{"compound": "thermally driven ALD of rhodium on Rh(211) in [RhCp(η4-butadiene)]–O3–H2 ABC cycles", "system": "doses: 10 Pa for 2 s then 100 Pa for 10 s then 100 Pa for 10 s, with 5 s purges", "method": "a mean-field microkinetic model on rev-vdW-DF2 (worse than guessing on published processes)", "remark": "this model missed its lab check; every site acts as a step edge in the model; the precursor already loosens a ligand as it lands; the model has no sink for the precursor's carbon, so any that stays limits growth; saturation is unsure, as dense layers rebuild the surface; no growth of Rh; that may be false, as this functional puts deposition too far uphill", "net Rh GPC at 100 °C [atoms/nm²]": 0.00}
{"compound": "outward migration of H at the tetragonal MoSi2(110) surface with mixed Mo/Si termination", "system": "hydrogen at 1.9 atoms/nm², resurfacing from the most favorable site at most 2.15 Å deep to the most favorable surface site, quantum tunneling not included", "method": "BEEF-vdW + harmonic transition-state theory on rescaled rev-vdW-DF2 geometries and vibrations", "remark": "not checked against measurements", "log₁₀(k/s⁻¹) at 200 °C": 11.1, "log₁₀(k/s⁻¹) at 300 °C": 11.5, "log₁₀(k/s⁻¹) at 400 °C": 11.7}
{"compound": "ordered Mg0.125Zn0.875Se", "space_group": "#216", "system": "Be-for-Mg substitution (Be_Mg), ordered structure, atoms exchanged with the bulk elements", "method": "rev-vdW-DF2 with HSE06 band edges", "remark": "not checked against measurements", "defect formation energy at mid-gap [eV]": 0.80, "thermodynamically stable charge state at EF = E_VBM + Eg/2 [e]": 0.00}
{"compound": "α-cristobalite SiO2(101) slab with single (Q3) silanols at a coverage of 4.9 nm⁻²", "system": "O atom (in C5H7CuO2; bonded to C and Cu; one of 2 alike) of the adsorbed product of the step O-H* + Cu(acac)2 → O-Cu(acac)* + Hacac, surface coverage 0.61 nm⁻²", "method": "PBEsol ΔSCF on r2SCAN+rVV10 geometries", "remark": "its lab check passed, but had no case like this; the product may have lower forms", "O 1s binding energy (referenced to the vacuum level of the adsorbate-free surface, calibrated to one measured line) [eV]": 537.96, "O 1s core-level shift with respect to the substrate line [eV]": 0.02}